Computed values

DD-RSH-CAM run on monoclinic ZrO2, K in an interstitial position (K_i) finished: minimum K–O interatomic distance in charge state +1 = 2.23 Å, minimum K–O interatomic distance in charge state 0 = 2.25 Å